First-principles data

GeSnS2Te2 (P3m1); PBEsol+SOC; calculated band gap: 0.00 eV
BaMg3SnN4 (Cm, monoclinic); SCAN; electron effective mass: 0.24 m_e
Cd2MgSeTe2 (C2, monoclinic); DFT (PBEsol); bulk modulus: 48 GPa
LuInC3N6 (R3, rhombohedral); hybrid DFT (HSE06); bulk modulus: 61 GPa